Computed values

α-cristobalite SiO2(101) with 4.9 single silanols per nm², band of the O-H stretch of hydrogen-bonded OH bonded to In and Si (one mode per cell) at the reacting site after the step In-O-H* + HfCl4 → In-O-HfCl3* + HCl (earlier: InMe3 binds at O-H and loses Me as CH4, then H2O replaces the grafted group's Me with OH, releasing CH4 (twice)), 1.6 nm² cell by rev-vdW-DF2 (remark: the product may have lower forms) => d$_{avg}$ of the bonds involved in the stretching mode 1.003 Å